Q: What does RPBE ΔSCF on r2SCAN+rVV10 geometries give for a Cl atom (bonded to 3 Mo of the surface) of reacted SiMe3Cl (split into C3H9Si (on O) and Cl (on Mo)) on Mo(110)-(2×1) with 0.5 ML of O in threefold hollow sites (at a coverage of 0.89/nm²) (remark: not checked against measurements; other products may be lower)?
A: The core-level Cl 2p3/2 binding-energy shift (relative to Cl bonded to Si in gaseous SiMe3Cl, after adding the adsorbate-free surface's work function) is -1.36 eV.

Q: What does rev-vdW-DF2//r2SCAN+rVV10 give for AlMe2Cl-adsorbed Si(111) slab with one Cl atom on each top Si atom (non-dissociative adsorption, θ = 0.87 nm⁻²) (remark: not checked against measurements; counts from the monomer, though the vapour can be largely dimers)?
A: The binding energy to the surface (negative if bound) is -0.35 eV.

Q: What does RPBE give for Al substituting for Ni at the (011) twin boundary in MnP-type NiSi (one solute atom per 0.66 nm²) (remark: not checked against measurements)?
A: The change in ideal work of separation per segregant atom, Rice-Wang thermodynamic model, segregant remaining at its as-fractured site (negative if embrittling) is -0.56 eV.

Task: estimate the PBE0-D3(BJ)//ωB97X-D3(BJ) result for the gas-phase dissociation Ir(EtCp)(C2H4) → Ir(EtCp) + C2H4 (remark: not checked against measurements).
Answer: D_0 3.09 eV